Calculated properties

## Sb3 Sc1 Te6 (R-3m, No. 166)
r2SCAN+rVV10 results
density: 6.03 g/cc
energy above the convex hull of competing phases: 8 meV per atom
cohesive energy of the solid: 3.21 eV per atom